Simulation summary

r2SCAN+rVV10 run on hydroxylated monoclinic ZrO2 (-111) surface with a bridging OH density of 4.5 nm⁻², reaction BuSH → SBu* + H* (by S-H scission; BuSH = butanethiol), slab cell with a surface area of 1.33 nm² finished: H-O distance at the transition state (a bond that the reaction forms) = 1.36 Å, S-Zr distance at the transition state (a bond that the reaction forms) = 2.79 Å, S-H distance at the transition state (a bond that the reaction breaks) = 1.52 Å, lower bound on the transition state's imaginary frequency = 457 cm-1
r2SCAN+rVV10 run on amorphous WO3 with 4.1 OH per nm² (a model of tungsten's native oxide), reaction butanal → C4H7O* + H* (as an enolate), 1.46 nm² cell (remark: one patch of a glass that a learned potential made) finished: H-O distance at the transition state (a bond that the reaction forms) = 1.27 Å, O-W distance at the transition state (a bond that the reaction forms) = 2.10 Å, C-H distance at the transition state (a bond that the reaction breaks) = 1.38 Å, lower bound on the transition state's imaginary frequency = 1125 cm-1
r2SCAN+rVV10 run on amorphous HfO2 film surface with an areal OH density of 6.7/nm², reaction O-H* + MoO2Br2 → O-MoOBr2(OH)*, slab cell with a surface area of 1.19 nm² (remark: one patch of a glass that a learned potential made) finished: H-O distance at the transition state (a bond that the reaction forms) = 1.16 Å, Mo-O distance at the transition state (a bond that the reaction forms) = 1.83 Å, O-H distance at the transition state (a bond that the reaction breaks) = 1.25 Å, lower bound on the transition state's imaginary frequency = 394 cm-1
r2SCAN+rVV10 run on methylated amorphous SiO2 (a model of SiOCH), with 2.8 Si-CH3 and 1.4 OH per nm², reaction OH* + EtOH → OEt* + H2O (EtOH = ethanol), 1.45 nm² cell (remark: one patch of a glass that a learned potential made; the slab may have a lower form) finished: H-O distance at the transition state (a bond that the reaction forms) = 1.32 Å, Si-O distance at the transition state (a bond that the reaction forms) = 1.79 Å, O-H distance at the transition state (a bond that the reaction breaks) = 1.13 Å, Si-O distance at the transition state (a bond that the reaction breaks) = 1.86 Å, lower bound on the transition state's imaginary frequency = 833 cm-1, zero-point correction to the transition-state energy (relative to the separated reactants) = -0.02 eV
r2SCAN+rVV10 run on Mo(110) + (2×1)-O(3-fold hollow) at θ = 1/2, reaction Hf(NMe2)4 → C8H23HfN4* + H* (by C-H scission, with the H going to the surface's O; Hf(NMe2)4 = tetrakis(dimethylamido)hafnium), slab cell with a surface area of 1.12 nm² (remark: crowded by its periodic images; other bonds change too) finished: H-O distance at the transition state (a bond that the reaction forms) = 1.20 Å, C-H distance at the transition state (a bond that the reaction breaks) = 1.54 Å, lower bound on the transition state's imaginary frequency = 1364 cm-1
r2SCAN+rVV10 run on a-Si3N4 with an areal density of 4.3 per nm² for NH2 and 4.3 per nm² for NH, reaction N-H* + benzaldehyde → N-(benzaldehyde·H)*, slab cell with a surface area of 1.16 nm² (remark: one patch of a glass that a learned potential made; the slab has a lower form) finished: H-O distance at the transition state (a bond that the reaction forms) = 1.05 Å, C-N distance at the transition state (a bond that the reaction forms) = 1.54 Å, N-H distance at the transition state (a bond that the reaction breaks) = 1.58 Å, lower bound on the transition state's imaginary frequency = 60 cm-1
r2SCAN+rVV10 run on Ru(0001) surface covered by disordered RuO2 with 3.8 OH/nm² (Ru native-oxide model), reaction aniline → NHPh* + H* (by N-H scission), slab cell with a surface area of 1.57 nm² (remark: one patch of a glass that a learned potential made) finished: H-O distance at the transition state (a bond that the reaction forms) = 1.05 Å, N-H distance at the transition state (a bond that the reaction breaks) = 1.53 Å, lower bound on the transition state's imaginary frequency = 196 cm-1
r2SCAN+rVV10 run on Si(100) (2×1) reconstructed surface with every dimer atom capped by one H, reaction Si-H* + Hf(MeCp)2Me(OMe) → Si-Hf(MeCp)2Me* + MeOH (Hf(MeCp)2Me(OMe) = methoxo(methyl)bis(methylcyclopentadienyl)hafnium), slab cell with a surface area of 1.18 nm² (remark: the saddle may be that of another motion) finished: H-O distance at the transition state (a bond that the reaction forms) = 1.03 Å, Hf-Si distance at the transition state (a bond that the reaction forms) = 3.73 Å, Si-H distance at the transition state (a bond that the reaction breaks) = 2.11 Å, lower bound on the transition state's imaginary frequency = 30 cm-1
r2SCAN+rVV10 run on amorphous Ta2O5 with 4.7 OH per nm², reaction O-H* + Si(nPr)(OMe)3 → O-Si(nPr)(OMe)2* + MeOH (Si(nPr)(OMe)3 = trimethoxy(propyl)silane), 1.27 nm² cell (remark: one patch of a glass that a learned potential made; the saddle may be that of another motion; the slab has a lower form) finished: H-O distance at the transition state (a bond that the reaction forms) = 1.05 Å, Si-O distance at the transition state (a bond that the reaction forms) = 1.84 Å, O-H distance at the transition state (a bond that the reaction breaks) = 1.42 Å, Si-O distance at the transition state (a bond that the reaction breaks) = 1.90 Å, lower bound on the transition state's imaginary frequency = 43 cm-1, zero-point correction to the transition-state energy (relative to the separated reactants) = 0.05 eV
r2SCAN+rVV10 run on amorphous Al2O3 film surface with an areal OH density of 7.2/nm², reaction OH* + triazole → C2H2N3* + H2O (triazole = 1,2,4-triazole), slab cell with a surface area of 1.11 nm² (remark: one patch of a glass that a learned potential made; other bonds change too; the slab has a lower form) finished: H-O distance at the transition state (a bond that the reaction forms) = 1.00 Å, Al-N distance at the transition state (a bond that the reaction forms) = 2.73 Å, N-H distance at the transition state (a bond that the reaction breaks) = 1.79 Å, Al-O distance at the transition state (a bond that the reaction breaks) = 1.90 Å, lower bound on the transition state's imaginary frequency = 67 cm-1, zero-point correction to the transition-state energy (relative to the separated reactants) = 0.08 eV
r2SCAN+rVV10 run on AlN(0001), with NH2 on three in four of the top Al atoms and NH3 on the rest, carrying the product of N-H* + RuO4 → N-RuO3(OH)*, reaction RuO3(OH)* + H2 → RuHO2(OH)2*, 1.00 nm² cell (remark: the polar slab has an unscreened field; the reference surface relaxed to a lower form; the surface rearranged as it relaxed) finished: H-O distance at the transition state (a bond that the reaction forms) = 1.26 Å, Ru-H distance at the transition state (a bond that the reaction forms) = 1.97 Å, H-H distance at the transition state (a bond that the reaction breaks) = 1.01 Å, lower bound on the transition state's imaginary frequency = 1824 cm-1
r2SCAN+rVV10 run on W(110) + (2×1)-O(3-fold hollow) at θ = 1/2, reaction H2 → H* + H* (with one H going to the surface's O), slab cell with a surface area of 1.13 nm² finished: H-O distance at the transition state (a bond that the reaction forms) = 1.23 Å, H-H distance at the transition state (a bond that the reaction breaks) = 1.07 Å, lower bound on the transition state's imaginary frequency = 1364 cm-1